Simulation summary

mercury vanadium fluoride HgVF6 [R-3] by DFT-r2SCAN → E_hull 2 meV per atom, atomization energy per atom 3.86 eV atom⁻¹, crystallographic density D_x 5.43 g/cc, spin-orbit-corrected formation energy per atom -2.549 eV atom⁻¹
strontium titanium nitride SrTi4N6 [Cmcm] by r2SCAN + SOC → spin-orbit-induced spin splitting in the valence band 0.00 meV, VB spin-splitting coefficient α 0.00 eV Å, spin splitting Δ_CB 0.00 meV, conduction-band spin-splitting coefficient α 0.00 eV Å
MgAuBi intermetallic [F-43m] by r2SCAN+rVV10 → C_abs/V of a small sphere in water (400–700 nm) 9.4 μm²/μm³, C_abs/V of a small sphere in water (700–1350 nm) 6.9 μm²/μm³
Na3Ti2O2(PO4)2F [Fmm2] by DFT-r2SCAN → shortest P–O bond length 1.54 Å, shortest Ti–O bond length 1.69 Å, shortest Ti–F bond length 2.11 Å, shortest Na–F bond length 2.31 Å, shortest Na–O bond length 2.44 Å
Ba5Pt2Ag intermetallic [I4/mcm] by DFT-r2SCAN → bulk resistivity times mean free path along the axis where the product is largest 55.9 ×10⁻¹⁶ Ω m²
GdRh2In intermetallic [P4/mmm] by DFT-r2SCAN → free-carrier plasma energy without interband screening 2.79 eV, minimum principal-axis bare plasma energy ħω_p,min 2.63 eV, lowest bulk plasmon energy 12.59 eV, interband absorption edge 0.39 eV, plasmonic figure of merit −ε′/ε″ at 633 nm 0.00, solar-weighted absorptance of an optically thick sample 44 %
La6Sn2CN [Fm-3m] by DFT-r2SCAN → shear modulus μ 44.1 GPa, elastic modulus 109 GPa, Poisson's ratio 0.24, crystallographic density D_x 6.61 g/cc, B 70.5 GPa, elastic anisotropy index Aᵁ 0.09
calcium platinum gallium silicide Ca2Pt4Ga3Si [P-4m2] by DFT-r2SCAN → ε″ (interband, 0.5 eV) 85, ε″ (interband, 0.75 eV) 53, ε″ (interband, 1 eV) 50, ε″ (interband, 1.25 eV) 43, ε″ (interband, 1.5 eV) 31, ε″ (interband, 2 eV) 16